First-principles data

compound; space group; system; theory; remark; result
TiTa4Mo5; P4/mmm; (110) slab, 4.5 Å film; r2SCAN+D3(BJ)-ATM; doubtful; near-Fermi-level density of states (DOS, window half-width ≈ 0.2 eV) 1.381 states/eV per atom
Ti2AlC; R3m; (11-20) slab, 6.1 Å film; DFT (PBEsol); -; near-Fermi-level density of states (DOS, window half-width ≈ 0.2 eV) 0.831 states/eV per atom
Hf3GaN; Cmcm; -; DFT (r2SCAN); -; near-Fermi-level density of states (DOS, window half-width ≈ 0.2 eV) 0.457 states/eV per atom
CaCo4In6; I-42m; (001) slab, 4.8 Å film; DFT (r2SCAN); -; "near-Fermi-level density of states (DOS, window half-width ≈ 0.2 eV) 0.614 states/eV per atom; electron spin polarization in an energy window around E_F -8.44 %; largest atomic spin magnetic moment 1.673 Bohr magnetons"
Sc3SeS2; Immm; (001) surface, 22.2 Å film; LDA (VWN); -; near-Fermi-level density of states (DOS, window half-width ≈ 0.2 eV) 0.650 states/eV per atom
L12 TiIr3; Pm-3m; (311) slab, 4.6 Å film; DFT (r2SCAN); -; near-Fermi-level density of states (DOS, window half-width ≈ 0.2 eV) 1.011 states/eV per atom
MgY2; Cmcm; (001) surface, 13.5 Å film; DFT (LDA); -; near-Fermi-level density of states (DOS, window half-width ≈ 0.2 eV) 1.402 states/eV per atom
Au5In2Sb2; P-3m1; (10-11) surface, 13.7 Å film; DFT (r2SCAN); -; near-Fermi-level density of states (DOS, window half-width ≈ 0.2 eV) 0.420 states/eV per atom
Nb5Ru6Pt; Immm; (001) slab, 19.0 Å film; hybrid DFT (HSE06); -; near-Fermi-level density of states (DOS, window half-width ≈ 0.2 eV) 0.481 states/eV per atom
CaLa2Ru; C2/m; (100) slab, 12.6 Å film; DFT (PBEsol); -; near-Fermi-level density of states (DOS, window half-width ≈ 0.2 eV) 0.759 states/eV per atom
Nb2VC2; C2/m; (001) slab, 5.5 Å film; DFT (PBEsol); -; near-Fermi-level density of states (DOS, window half-width ≈ 0.2 eV) 0.739 states/eV per atom
Nb4O5; P42/nmc; (001) slab, 7.2 Å film; DFT (PBEsol); -; near-Fermi-level density of states (DOS, window half-width ≈ 0.2 eV) 0.279 states/eV per atom
Hf4Se; -; (100) film, about 8 Å thick, with Ti for the outermost Hf; DFT (LDA); -; "near-Fermi-level density of states (DOS, window half-width ≈ 0.2 eV) 1.252 states/eV per atom; electron spin polarization in an energy window around E_F -13.13 %; largest atomic spin magnetic moment 0.576 Bohr magnetons"
CaRhAsF; P4/nmm; (100) surface, 10.0 Å film; r2SCAN+D3(BJ); -; near-Fermi-level density of states (DOS, window half-width ≈ 0.2 eV) 0.211 states/eV per atom
Ba5Zn4Ga; P4/mmm; -; DFT (LDA); -; near-Fermi-level density of states (DOS, window half-width ≈ 0.2 eV) 0.638 states/eV per atom
La3AuGa3Ge2; P-62m; -; HISS; -; near-Fermi-level density of states (DOS, window half-width ≈ 0.2 eV) 0.393 states/eV per atom
LaIrIn2; Cmcm; (001) slab, 8.1 Å film; DFT (r2SCAN); -; near-Fermi-level density of states (DOS, window half-width ≈ 0.2 eV) 0.695 states/eV per atom
Sr2CaGa2Ge2; Immm; (010) slab, 4.6 Å film; hybrid DFT (HSE06); -; near-Fermi-level density of states (DOS, window half-width ≈ 0.2 eV) 0.682 states/eV per atom
PtPd3P; C2/m; (110) slab, 10.6 Å film; DFT (r2SCAN); -; near-Fermi-level density of states (DOS, window half-width ≈ 0.2 eV) 0.490 states/eV per atom
TaPtCuZn; F-43m; (110) surface, 17.4 Å film; r2SCAN+D3(BJ)-ATM+SOC; -; near-Fermi-level density of states (DOS, window half-width ≈ 0.2 eV) 0.504 states/eV per atom
ZrTa2WC4; R3m; (11-20) surface, 6.3 Å film; DFT (r2SCAN); -; near-Fermi-level density of states (DOS, window half-width ≈ 0.2 eV) 0.407 states/eV per atom
CaIr2GaSi; P4/nmm; -; r2SCAN+SOC; -; near-Fermi-level density of states (DOS, window half-width ≈ 0.2 eV) 0.312 states/eV per atom
V2RhPt3; Pmm2; -; SG4; -; near-Fermi-level density of states (DOS, window half-width ≈ 0.2 eV) 0.800 states/eV per atom
Ca2Mg5Y; I4/mmm; (100) slab, 5.3 Å film; DFT (PBEsol); -; near-Fermi-level density of states (DOS, window half-width ≈ 0.2 eV) 0.944 states/eV per atom
Hf2Ni4ZnGa; -; (10-10) film, about 10 Å thick; hybrid DFT (HSE06); -; near-Fermi-level density of states (DOS, window half-width ≈ 0.2 eV) 0.425 states/eV per atom
Pd2Te3; -; film, in (10-10) orientation,, about 11 Å thick, with Se for the outermost Te; optPBE-vdW; -; near-Fermi-level density of states (DOS, window half-width ≈ 0.2 eV) 0.396 states/eV per atom
La2Ni3; Cmce; (110) slab, 4.4 Å film; DFT (PBEsol); -; near-Fermi-level density of states (DOS, window half-width ≈ 0.2 eV) 0.987 states/eV per atom
Pt2AuGa2; P4/mbm; (100) slab, 14.8 Å film; hybrid DFT (HSE06); -; near-Fermi-level density of states (DOS, window half-width ≈ 0.2 eV) 0.214 states/eV per atom
CaRuGa2; R-3m; (11-20) surface, 10.5 Å film; WC; -; near-Fermi-level density of states (DOS, window half-width ≈ 0.2 eV) 0.534 states/eV per atom
AuGa2; -; film, in (111) orientation,, about 10 Å thick, with Zn for the outermost Ga; DFT (LDA); -; near-Fermi-level density of states (DOS, window half-width ≈ 0.2 eV) 0.369 states/eV per atom
La3CoGa3Sn2; P-62m; (10-10) slab, 6.4 Å film; DFT (r2SCAN); -; near-Fermi-level density of states (DOS, window half-width ≈ 0.2 eV) 0.601 states/eV per atom
Hf2CSb; R-3m; (11-20) slab, 6.8 Å film; hybrid DFT (HSE06); -; near-Fermi-level density of states (DOS, window half-width ≈ 0.2 eV) 0.352 states/eV per atom